{"formula": "LaFeNi4", "sg": "P-6m2", "case": "+1.2% biaxial strain in the (11-20) plane", "xc": "CHGNet 0.3.0 (machine-learned potential)", "strain energy [meV per atom]": 2.048, "average in-plane stress (σ_xx + σ_yy)/2 (tensile > 0) [GPa]": 1.933}
{"formula": "NiPd", "sg": "P-6m2, no. 187", "xc": "MACE-MPA-0 (machine-learned potential)", "incompressibility [GPa]": 168}
{"formula": "ordered Cd0.5Zn0.5Cl2", "sg": "I-4, no. 82", "xc": "MACE-MPA-0 (machine-learned potential)", "remark": "doubtful: it relaxed to a cell whose proportions differ from the given one's by over 8%", "formation energy per atom [eV per atom]": -1.2}
{"formula": "Ge2Se2SnTe", "sg": "P3m1, no. 156", "case": "-0.75% uniaxial strain parallel to [11-20]", "xc": "CHGNet 0.3.0 (machine-learned potential)", "remark": "doubtful: it relaxed to a cell whose proportions differ from the given one's by over 8%", "strain energy [meV per atom]": -16.20, "stress along the uniaxial loading direction (positive for tension) [GPa]": -0.147}
{"formula": "C6SiTa5V2", "sg": "R3m, no. 160", "case": "+3% (0001) biaxial strain, out-of-plane dimension fixed", "xc": "r2SCAN meta-GGA", "N(E) within ~0.4 eV of E_F [states/eV per atom]": 0.460, "average in-plane stress (σ_xx + σ_yy)/2 (tensile > 0) [GPa]": 17.30}
{"formula": "fluorite-type LaH2", "sg": "Fm-3m", "xc": "PBE+D3(BJ)", "frequency of the lowest Γ-point optical mode (negative values denote imaginary frequencies) [1/cm]": 834.4}
{"formula": "FeNi2Pt", "sg": "Pmm2, no. 25", "xc": "vdW-DF", "calculated E_g [eV]": 0.0}
{"formula": "AlN6Sc4Y", "sg": "P4mm, no. 99", "case": "+1% equibiaxial strain in (001)", "xc": "DFT (PBEsol)", "remark": "doubtful: the average over energy may be far from the value at the Fermi level itself, and can even change the other way", "N(E) within ~0.4 eV of E_F [states/eV per atom]": 0.035}
{"formula": "Cr3Ga2InO9", "sg": "Cmcm, no. 63", "xc": "PBE+U", "magnetic moment [μB per atom]": 0.6}
{"formula": "MgZnSe2", "sg": "Cmmm", "xc": "DFT (PBE)", "incompressibility [GPa]": 46}
{"formula": "platinum disulfide (PtS2)", "case": "two-dimensional (2D) nanosheet", "xc": "DFT (PBEsol)", "remark": "doubtful", "m_h* (harmonic average over directions) [m_0]": 0.798}
{"formula": "Co2Ni2Si3V", "sg": "Pm, no. 6", "xc": "r2SCAN meta-GGA", "remark": "doubtful: it includes the strain energy of another functional's geometry", "formation energy per atom [eV per atom]": -0.3}